Crystal & Space group & System & Theory & Result \\
\hline
tetragonal CoPdGe & P4/nmm, no. 129 & at the lattice parameters of IrPdGe & MS2 & theoretical band gap Eg 0.00 eV \\
Ba2CeRuO6 & Fm-3m & - & SevenNet-0 (machine-learned potential) & formation energy -2.53 eV atom⁻¹ \\